Task: estimate the harmonic transition-state theory on rev-vdW-DF2 result for Rh(acac)3(ads) → Rh(CH3C(O)CHC(CH2)O)(acac)2(ads) + H(ads) on CH3-precovered Rh(211) (0.6 CH3/nm²) (1.78 nm² cell, acac: acetylacetonate) (remark: this method missed its lab check on clean surfaces' barriers; may be too fast, as any rise to the separated fragments isn't counted).
Answer: log10 k_fwd (s⁻¹) at 200 °C 8.8, log10 k_fwd (s⁻¹) at 300 °C 9.3 and log10 k_fwd (s⁻¹) at 400 °C 9.6

Task: estimate the r²SCAN result for Ga on Hf's site near the interface of amorphous HfO2 on amorphous InGaZnO4 (2.0 Å into the amorphous HfO2 from interface 2, at a site bonded to 6 O) (remark: one site in one model; shallow levels aren't counted).
Answer: charge state stable throughout the band gap of amorphous InGaZnO4 -1 e

Q: What does r2SCAN+rVV10 give for one H2 molecule in amorphous Sc2O3 network (static structure, most stable location in one simulation box, center-to-nearest-atom distance in undisturbed glass: 2.01 Å, shortest contact: H···O 1.98 Å) (remark: a learned potential made the glass; for the intact gas, which may also react with the glass)?
A: The QTAIM charge of the molecule is -0.03 e, the molecular bond distance d_mol is 0.761 Å, the largest atomic displacement u_max (glass atoms only) is 0.27 Å and the deformation energy of the glass is 0.15 eV.

Task: estimate the LAK with a full core hole on r2SCAN geometries result for an O atom (neighbours Ga at 1.85 Å (which has 4 O), Zn at 1.94 Å (4 O), Zn at 1.99 Å (4 O); 2.36 Å from the defect) at an O vacancy (charge +2; the missing O was bonded to 1 Ga and 2 Zn; nearest metals Zn at 2.0 Å, Zn at 2.7 Å, Ga at 2.7 Å, Zn at 2.8 Å and Zn at 3.0 Å) in amorphous Ga-Zn mixed oxide with a molar Ga-to-Zn ratio of 1:5 (smeared by 1 eV, energy axis anchored to the peak position measured for ZnO) (remark: not checked against measurements; a learned potential made the glass; includes a lasting rearrangement of the glass).
Answer: O K-edge XAS peak cross-section (1st of 4 peaks) 0.76 Mb, σ_peak (O K-edge, 2nd of 4 peaks) 0.78 Mb, O K-edge NEXAFS cross section at the 3rd of 4 maxima 0.64 Mb and absolute height of the 4th of 4 oxygen K-edge XAS peaks 0.52 Mb

Task: estimate the HSE result for the hydrogen–yttrium complex (H_i–Y_Zr) in monoclinic zirconium dioxide (charge +1, spin 1/2, about C1 symmetry, nucleus: Y with 7 O at 2.16 to 2.47 Å, part of the defect, 2.47 Å from the atom with the most spin) (remark: a lower, rearranged state exists; the isotropic part lacks core polarization).
Answer: isotropic HFCC of ⁸⁹Y -0.62 MHz and A_dip(⁸⁹Y) (A∥ = A_iso + 2A_dip) -1.97 MHz

Task: estimate the r²SCAN result for an O atom (bonded to 1 Ga and 2 Zn; 3.15 Å from the defect) at an O vacancy with one H 2.1 Å away (charge +1; as H on metal; the missing O was bonded to 3 Ga; the metals nearest to the vacant site are Ga at 1.9 Å, Ga at 2.2 Å, Ga at 2.4 Å, Zn at 2.6 Å and Zn at 2.7 Å) in amorphous Ga-Zn mixed oxide with a molar Ga-to-Zn ratio of 1:2 (remark: not checked against measurements; a learned potential made the glass; without the cell's charged background, about 0.2 eV higher per unit of positive charge; with the core hole its sign may differ).
Answer: initial-state contribution to the O 1s binding energy shift from the average over O atoms in the defect-free film -0.08 eV and initial-state O 1s core-level shift (CLS) from the same atom's binding energy in the pristine structure -0.03 eV

Task: estimate the harmonic transition-state theory on RPBE//rev-vdW-DF2 result for the reaction SiH3CH3* → CH3* + SiH3* on Si-terminated NbSi2(10-12) precovered with 7.8 CH3 per nm² (1.53 nm² cell) (remark: the surface itself rearranges; the barrier may be far too high, as the path may not begin at the reactant's lowest pose; the layer rearranges into a higher form than its reference, and a lower one may exist; may include a further rebuilding of the surface; only an estimate, as no saddle converged; the reactant is unbound in this method, so this means little).
Answer: log10 k_fwd (s⁻¹) at 200 °C -14.7, log10 k_fwd (s⁻¹) at 300 °C -10.4 and log10 k_fwd (s⁻¹) at 400 °C -7.4

Q: What does rev-vdW-DF2 give for the band of the rock of CH3 bonded to C (mixed with the C-C stretch of CH3 bonded to C; the 2nd highest in wavenumber of 3 such; 3 modes per cell) at the reacting site after the step N-H* + Hf(NEtMe)4 → N-Hf(NEtMe)3* + HNEtMe on (101) surface of α-cristobalite SiO2 with 4.9 NH2 groups per nm² (computational cell 1.6 nm² in area) (remark: such values missed their lab check in r2SCAN+rVV10; one of several forms of this termination; the product may have lower forms)?
A: The harmonic vibrational frequency (intensity-weighted average) is 1044 1/cm.